DFT results

Task: estimate the DFT (PBEsol) result for CaPbTi2O6 (space group Pmm2) (remark: doubtful).
Answer: average electron effective mass 0.81 m0

Task: estimate the DFT (PBE) result for NaFeNb2O6 (space group P4/mmm).
Answer: E_form -2.04 eV atom⁻¹

Q: What does DFT (PBEsol) give for barium aluminum tantalate (Ba2AlTaO6) (space group P4/mmm, no. 123)?
A: The lowest optical phonon frequency at Γ (imaginary shown as negative) is 105.8 1/cm.

Task: estimate the DFT (PBE) result for Ba3Ni4Pb4 (space group I-43m, no. 217).
Answer: E_form -0.18 eV atom⁻¹

Q: What does DFT (PBEsol) give for w-boron nitride (-2.25% biaxial strain in the (0001) plane, other dimensions held)?
A: The lowest optical phonon frequency at Γ (imaginary shown as negative) is 472.3 1/cm.

Task: estimate the DFT (PBEsol) result for Ti7C3N4 (space group R3m) (-0.75% biaxial strain in the (11-20) plane).
Answer: near-Fermi-level density of states (DOS, window half-width ≈ 0.4 eV) 0.309 states/eV per atom, E(ε) − E(0) 2.031 meV per atom and mean in-plane stress σ_∥ (positive = tensile) -4.666 GPa

Task: estimate the MACE-MPA-0 (machine-learned potential) result for ordered Cs0.5Rb0.5Cl (space group P-3m1, no. 164) (+2% biaxial strain in the (0001) plane).
Answer: E(ε) − E(0) 1.752 meV per atom and mean in-plane stress σ_∥ (positive = tensile) 0.322 GPa

Q: What does DFT (PBE) give for NbRh (space group Pmma, no. 51)?
A: The near-Fermi-level density of states (DOS, window half-width ≈ 0.2 eV) is 1.017 states/eV per atom and the mean Fermi velocity ⟨v_F⟩ is 3.998 10⁵ m/s.

Q: What does SCAN give for TiTaSi4 (space group F222, no. 22) (remark: doubtful: it includes the strain energy of another functional's geometry)?
A: The E_form is -0.47 eV atom⁻¹.

Q: What does RPBE give for HfWN2 (space group P-6m2)?
A: The near-Fermi-level density of states (DOS, window half-width ≈ 0.2 eV) is 0.315 states/eV per atom and the mean Fermi velocity ⟨v_F⟩ is 2.749 10⁵ m/s.

Q: What does DFT (PBE) give for NaNbS2 (space group P63/mmc, no. 194) (-1.5% biaxial strain in the (0001) plane)?
A: The lowest optical phonon frequency at Γ (imaginary shown as negative) is 52.00 1/cm.

Task: estimate the DFT (PBEsol) result for a two-dimensional crystal of TiMoS2Se2.
Answer: E_form -0.88 eV atom⁻¹

Q: What does PET-OMAD-S (machine-learned potential) give for Ga3V3N8 (space group P-6, no. 174)?
A: The V/N is 12.8 Å^3/atom.

Q: What does DFT (PBE) give for SnGeSi2O8 (space group C2) (+3% biaxial strain in the (001) plane, other dimensions held)?
A: The mean nearest-neighbour distance is 1.674 Å, the smallest first-neighbour distance of oxygen is 1.635 Å and the longest O–neighbour distance in the first coordination sphere is 1.758 Å.

Q: What does PET-OMat-S (machine-learned potential) give for Mg2LaNi9 (space group R-3m) (-0.5% biaxial strain in the (0001) plane)?
A: The V/N is 13.6 Å^3/atom.

Task: estimate the PBE+D3(BJ) result for In2TeSe (space group Cm) (-1.6% uniaxial strain along [100]).
Answer: V/N 32.1 Å^3/atom